{"formula": "chalcopyrite ZnSiSb2", "case": "carriers: electrons", "xc": "a model fitted to full electron-phonon transport (PBEsol, on bands fitted to HSE06's, with spin-orbit coupling)", "remark": "not converged", "peak power factor with electrons [μW/(cm K²)]": 41}